DFT results

PbThF6 (P-6) / HSE06 / volume: 17.2 Å³/atom
scandium platinum gold germanide (ScPt$_{4}$AuGe) (P4/mmm), NSP calculation / r2SCAN / shear modulus: 64 GPa / Young's modulus: 174 GPa
barium silver phosphide (BaAgP$_{7}$) (P$\bar{1}$) / HSE06 / computed least direct gap: 2.47 eV
CsReO$_{2}$F$_{4}$ (Cm) / r2SCAN+rVV10 / formation energy: -2.49 eV/atom
tantalum vanadium osmium germanide (Ta$_{3}$VOs$_{2}$Ge$_{3}$) (Ima2) / r2SCAN / volume: 15.3 Å³/atom
MgBe$_{3}$Si$_{4}$N$_{8}$ (P2$_{1}$) / PBEsol / volume: 8.9 Å³/atom
lutetium scandium fluoride (LuScF$_{6}$) (Fm$\bar{3}$m) / HSE06 / formation energy: -4.21 eV/atom
ThGeO4 (I41/amd) / r2SCAN / formation energy: -3.02 eV/atom